Computed values

Crystal; Space group; Case; Method; Remark; Result
4H-SiC; P63mc; interstitial Rh, net spin 2 μB at charge +1 and 1 μB at charge 0, in a metastable form at charge 0; HISS; "the spin is unsure; this method missed its lab check"; "(+1/0) level relative to the valence band maximum 1.87 eV; (+1/0) level's depth below the conduction band minimum 1.81 eV"
vacancy-compensated antipolar Pbca-ZrO₂ (6.25 cation% Gd, 3.12 cation% Ce, 1.56% of O sites vacant); -; unstressed, disorder represented by a single Zr₂₉Gd₂CeO₆₃ quasirandom cell; DFT (r2SCAN); not checked against measurements; energy difference from the polar Pca2_1 phase, E − E(Pca2_1) -3.0 meV per formula unit
amorphous 3:1:1 indium-gallium-zinc oxide; -; "O atom (bonded to 2 In, 1 Ga and 1 Zn; 2.78 Å from the defect) at interstitial H (charge -1; as a hydroxyl; nearest metals In at 2.7 Å, In at 2.7 Å, In at 3.0 Å, In at 3.3 Å and In at 3.5 Å)"; DFT (r2SCAN); "such values missed their lab check; a learned potential made the glass; it may ionize in a larger cell; metals trap two of the electrons, and in HSE06 such forms are almost never as stable as charge +1; the sign means little, as η is near 1"; "¹⁷O C_Q -2.30 MHz; EFG asymmetry parameter η 0.90"
RP-phase Sr₃Ti₂O₇ co-doped with 1 La and 1 Na at the Sr site per 2 f.u.; -; lowest arrangement found, stress-free, space group P1, the ideal Ruddlesden-Popper cell's axes a ≤ b; r2SCAN+rVV10; "not checked against measurements; the cell is polar, so this may be a frozen ferroelectric's response; includes local shifts around the defects"; polarization estimated from nominal ionic charges 6.7 μC/cm²
surface reaction Si₂H₆(ads) + Cl(ads) → SiH₃SiH₂(ads) + HCl(ads) on Si-terminated PtSi(011) (lattice parameters b < a < c); -; -; harmonic transition-state theory on r2SCAN+rVV10//rev-vdW-DF2; "the same calculation in rev-vdW-DF2 missed its lab check on barriers; only an estimate, as no saddle converged"; "log10 of the site-normalized forward rate constant in s⁻¹ at unit coverages, 200 °C 5.3; log10 of the site-normalized forward rate constant in s⁻¹ at unit coverages, 300 °C 6.5; log10 of the site-normalized forward rate constant in s⁻¹ at unit coverages, 400 °C 7.3; log10 of the reverse rate constant in s⁻¹ at 300 °C, per site at unit coverages 11.3"
CdS; P6₃mc; IDB* inversion domain boundary on (10-10), 2% biaxial tensile strain in the plane; DFT (r2SCAN); not checked against measurements; fault energy per unit area 82.2 mJ/m²
O vacancy with one extra N atom near the interface between (001)-oriented bixbyite In₂O₃ and an amorphous Al₂O₃ overlayer; -; 1.2 Å into the a-Al₂O₃ from interface 1; HISS; "one site in one model; a metastable level in HSE06; the same calculation in HSE06 missed its lab check"; "ε(+2/+1) − E_VBM of bixbyite In₂O₃ 2.62 eV; ε(+1/0) − E_VBM of bixbyite In₂O₃ 2.31 eV"
layered hexagonal GaN alloyed with Sr and Sn (8.33% and 8.33% of the cation sublattice, respectively), flat layers imposed; -; unstressed, disorder represented by a single Ga₄₀Sr₄Sn₄N₄₈ quasirandom cell; r2SCAN+rVV10; -; "Q_Bader(Ga), mean 1.66 e; Q_Bader(Sr), mean 1.42 e; Q_Bader(Sn), mean 2.13 e; Q_Bader(N), mean -1.68 e"
CuS₂; Pnnm; (111) single crystal, transport along [10-1], fully diffuse surface scattering (p = 0); r2SCAN + a Boltzmann size-effect model; "not checked against measurements; its bulk resistivity comes from a calculation that missed its lab check"; "ρ_film (5 nm, 295 K) 29.6 μΩ-cm; ρ_film (10 nm, 295 K) 24.5 μΩ-cm; ρ_film (20 nm, 295 K) 21.9 μΩ-cm"
quartz (SiO₂); P3₂21; Si vacancy paired with interstitial H, charge 0, spin 1/2, about C1 symmetry, nucleus: Si with 4 O at 1.60 to 1.62 Å, 3.6 Å from the atom with the most spin; r2SCAN on HSE06 geometries; the isotropic part lacks core polarization; "isotropic hyperfine interaction with the ²⁹Si nucleus -0.10 MHz; ²⁹Si anisotropic hyperfine parameter b (with A∥ = a + 2b) -0.30 MHz"
gaseous RhI2; -; name: rhodium diiodide; ωB97M-V//ωB97X-D3(BJ); "not checked against measurements; a ground state's spin is unsure"; "vertical ionisation energy (VIE) 9.04 eV; adiabatic ionisation potential (AIP) for forming the rearranged cation 8.59 eV; electron affinity E(optimized neutral) − E(optimized anion) 3.72 eV"
gas-phase dissociative ionization e⁻ + CF3COMe → CH3C(O)CF2 + F⁺ + 2 e⁻; -; parent molecule: 1,1,1-trifluoroacetone; B2GP-PLYP-D3(BJ)//ωB97X-D3(BJ); this method's mean absolute error is over its lab check's limit; reaction threshold energy from thermochemistry at 0 K 22.28 eV
gas-phase reaction Zr(NMe2)4(OH2) → Zr(NMe2)4 + H2O; -; -; ωB97M(2)//PBE0-D3(BJ); not checked against measurements; bond dissociation enthalpy at 298 K 29.8 kJ mol⁻¹
InGaZnO4; P2/m; interstitial N, Ga and Zn ordered in rows, charge +1, spin 1, about Cs symmetry, nucleus: O with 1 N at 1.24 Å, 1 Ga at 2.11 Å and 1 In at 2.31 Å, 1.24 Å from the atom with the most spin; hybrid DFT (HSE06); this charge is never the stable one; "¹⁷O isotropic hyperfine coupling constant -24.0 MHz; axial component of the ¹⁷O hyperfine tensor, (A∥ − A_iso)/2 25.5 MHz; ¹⁷O quadrupole coupling constant -6.72 MHz; EFG asymmetry parameter η 0.29; spin-up minus spin-down electron count in the atom's Voronoi cell 0.548 electrons; s-projected spin magnetization within the atom's PAW sphere 0.008 electrons"
Sn-substitutional Zn in freestanding ML 1T-SnSe₂; -; -; rev-vdW-DF2; "a lower bound, as the guest's own compounds aren't counted; not checked against measurements"; "neutral-state formation energy at Sn-rich chemical potentials, with hexagonal close-packed zinc as the Zn source 0.86 eV; neutral-state formation energy at Se-rich chemical potentials, with hexagonal close-packed zinc as the Zn source 0.05 eV"
w-AlN; -; N vacancy, charge 0, spin 1/2, about Cs symmetry, nucleus: Al with 4 N at 1.88 to 1.90 Å, 5.89 Å from the atom with the most spin, mean of 2 alike; PBEsol on HSE06 geometries; -; "quadrupole coupling constant CQ(²⁷Al) 1.93 MHz; spin-up minus spin-down electron count in the atom's Voronoi cell 0.007 electrons"